Computed values

With r²SCAN+U, we obtain for orthorhombic FeF<sub>4</sub> (iron tetrafluoride) (#19) a single-crystal elastic constant C44 of 30.0 GPa, a single-crystal elastic constant C55 of 32.4 GPa and a single-crystal elastic constant C66 of 28.8 GPa.